Simulation summary

With DFT (r2SCAN), we obtain for oxygen interstitial in melt-quenched amorphous InGaZnO₄ (270 K/ps) (at a site where it rests at charge 0 as a peroxide ion, with O bonded to Ga at 1.84 Å, Zn at 2.01 Å, and O bonded to In at 2.13 Å) (remark: a learned potential made the glass; not checked against measurements, and a related check on crystals missed; a single hole may be bound too weakly; one site in one model; a lower form of another sort isn't counted) an effective correlation energy U_eff of -0.41 eV.
With TASK, we obtain for a vacant O site near the interface of SiO₂ on 4H-SiC (0001) and (000-1) (3.1 Å into the amorphous SiO₂ from interface 1, the Si face (0001) of 4H-SiC against SiO₂, site bonded to 2 Si) (remark: one site in one model; the same calculation in HSE06 missed its lab check) an effective correlation energy U_eff at charge state +1 of -1.31 eV.